Calculated properties

crystal & functional & remark & result \\
\hline
the reaction CH2CN* → CHCN* + H* on W(110) & harmonic transition-state theory on rev-vdW-DF2 & this method missed its lab check on barriers & log₁₀ of the forward rate constant k_f (s⁻¹) at 200 °C 6.1; log₁₀ of the forward rate constant k_f (s⁻¹) at 300 °C 7.2; log₁₀ of the forward rate constant k_f (s⁻¹) at 400 °C 8.1; lg(k_rev/s⁻¹) at 300 °C, site-normalised, unit coverages 4.1 \\
conversion of surface-bound cyclo[C(CC)CCHCHCHCH] to cyclo[C(CC)CCCHCHCH] by O adatoms, with OH* as co-product, on Ru(10-15) & harmonic transition-state theory on RPBE//rev-vdW-DF2 & - & log10 of the forward rate constant in s⁻¹ at 200 °C, per site at unit coverages -5.8; log10 of the forward rate constant in s⁻¹ at 300 °C, per site at unit coverages -2.4; log10 of the forward rate constant in s⁻¹ at 400 °C, per site at unit coverages -0.1; lg(k_rev/s⁻¹) at 300 °C, site-normalised, unit coverages 0.1 \\